With PBE0, we obtain for C on O's site next to F on O's site in monoclinic HfO2 (P21/c) (remark: C_O–F_O(+5) may not be converged) a pairing energy for (C(O)-F(O))[5+] formed from C(O)[4+] + F(O)[1+] (> 0 is attractive) of -0.98 eV. Calculations on Al-site Ge paired with Al-site Zn in corundum (Al2O3) with DFT-HSE06 yield a pairing energy for (Ge(Al)-Zn(Al))[2+] formed from Ge(Al)[1+] + Zn(Al)[1+] (> 0 is attractive) of -0.36 eV, a pairing energy for (Ge(Al)-Zn(Al))[1+] formed from Ge(Al)[1+] + Zn(Al)[0] (> 0 is attractive) of 0.10 eV, a pairing energy for (Ge(Al)-Zn(Al))[0] formed from Ge(Al)[1+] + Zn(Al)[1-] (> 0 is attractive) of 0.68 eV and a pairing energy for (Ge(Al)-Zn(Al))[2-] formed from Ge(Al)[1-] + Zn(Al)[1-] (> 0 is attractive) of -0.37 eV. With DFT-HSE06, we obtain for Ga-site Sn paired with a vacancy on the In sublattice in InGaZnO4 (P2/m, no. 10) (chemically ordered alloy) (remark: Sn_Ga–v_In(+2) can rearrange into a lower defect; the host may rearrange around Sn_Ga–v_In(+2); a lower state of Sn_Ga–v_In(+2) may be missing; Sn_Ga–v_In can rearrange into a lower defect; the host may rearrange around v_In(0)) a pairing energy for (Sn(Ga)-V(In))[2+] formed from Sn(Ga)[1+] + V(In)[0] + h⁺ (> 0 is attractive) of 0.79 eV. With DFT-r2SCAN, we obtain for Zr-site Ca paired with Zr-site Sr in monoclinic ZrO2 a pairing energy for (Ca(Zr)-Sr(Zr))[4-] formed from Ca(Zr)[2-] + Sr(Zr)[2-] (> 0 is attractive) of -0.63 eV. Calculations on Ga-site Zr paired with a H interstitial in β-Ga2O3 (C2/m, no. 12) with DFT-HSE06 yield a pairing energy for Fermi level at the host's own trapped hole's level (> 0 is attractive) of -0.42 eV, a pairing energy for Fermi level in the middle of the gap (> 0 is attractive) of -0.42 eV, a pairing energy for Fermi level at the conduction band minimum (> 0 is attractive) of 0.34 eV and a pairing energy for neutral defects (> 0 is attractive) of 0.34 eV. Calculations on Si-site As paired with a vacancy on the Si sublattice in quartz (SiO2) (P3221, no. 154) with DFT-r2SCAN (remark: As_Si–v_Si(-5) can rearrange into a lower defect; the host may rearrange around As_Si–v_Si(-5); As_Si–v_Si(-5) may not be converged; v_Si(-4) may not be converged) yield a pairing energy for (As(Si)-V(Si))[5-] formed from As(Si)[1-] + V(Si)[4-] (> 0 is attractive) of -0.89 eV. Calculations on a substitutional As atom paired with a substitutional C atom in diamond cubic Si (Fd-3m, no. 227) with DFT-HSE06 yield a pairing energy for Fermi level at the valence band maximum (> 0 is attractive) of -0.57 eV, a pairing energy for Fermi level in the middle of the gap (> 0 is attractive) of -0.57 eV, a pairing energy for Fermi level at the conduction band minimum (> 0 is attractive) of 0.15 eV and a pairing energy for neutral defects (> 0 is attractive) of -0.08 eV. With DFT-HSE06, we obtain for Hf-site Al paired with Zr-site La in ordered Hf0.5Zr0.5O2 (Pc, no. 7) (chemically ordered alloy) (remark: Al_Hf–La_Zr(0) can rearrange into a lower defect; the host may rearrange around Al_Hf–La_Zr(0); Al_Hf–La_Zr can rearrange into a lower defect) a pairing energy for neutral defects (> 0 is attractive) of 1.44 eV. With DFT-HSE06, we obtain for Si-site Sc paired with an O interstitial in 4H-SiC a pairing energy for Fermi level at the valence band maximum (> 0 is attractive) of 1.45 eV, a pairing energy for Fermi level in the middle of the gap (> 0 is attractive) of 0.88 eV, a pairing energy for Fermi level at the conduction band minimum (> 0 is attractive) of 0.10 eV and a pairing energy for neutral defects (> 0 is attractive) of 1.57 eV.